Computed values

Ba5Mg4Ga4 (space group I4/m) / r2SCAN / net magnetization: 0.036 T / electron spin polarisation at εF: -30 %
Ba₄PI₂Br (space group P2/m) / r2SCAN+rVV10 / heat of formation: -1.74 eV atom⁻¹
barium copper bismuth antimonide (BaCu₂BiSb) (space group P4/nmm) / r2SCAN+rVV10 / absorptive part of the interband relative permittivity at 3 eV: 14 / absorptive part of the interband relative permittivity at 5 eV: 7.0
thallium lead neptunium sulfide (Tl₂PbNpS₄) (space group P2/m) / HSE06 / theoretical VBM–CBM gap: 1.18 eV
VCo3 (space group P63/mmc) / r2SCAN / number of 3d electrons per vanadium atom in filled states: 3.9 / occupied V 3d band center relative to the Fermi level: -2.79 eV / number of 3d electrons per cobalt atom in filled states: 7.8 / occupied Co 3d band center relative to the Fermi level: -2.44 eV
copper telluride (Cu₅Te₆) (space group C2/m) / r2SCAN / L* (CIELAB colour): 86 / a* value: -3 / CIELAB b* (+ yellow, − blue): 41 / metric chroma C*ab: 41
MoO(PO₄) (space group Pnma) / r2SCAN+U / shortest P–O distance: 1.53 angstrom / shortest Mo–O distance: 1.69 angstrom
Rb2FeSbF6 (space group I4/mmm) / r2SCAN+U / absolute value of the spin moment μS at the Fe site (SOC included): 3.38 μ_B / absolute value of the spin moment μS at the Sb site (SOC included): 0.15 μ_B